GGA-PBEsol predicts that a Vac_{Mg}^{0} center (site 1 of 4) in ZnMg4CdO6 (Cm) (36-atom simulation cell) has a net magnetic moment of the simulation cell (spin only) of 2 μ_B and a maximum site-projected spin moment of 0.304 μ_B. MACE-MPA-0 (machine-learned potential) predicts that a Vac_{In}^{0} center (next to 3 P and 1 Sb) in In4P2AsSb (P3m1) (32-atom supercell, elemental reference states) has a ΔE_f of 2.07 eV.